Simulation summary

ScZrAl2 intermetallic (P4/mmm)
functional: DFT (r2SCAN)
maximum sphere-projected spin moment: 0.27 μB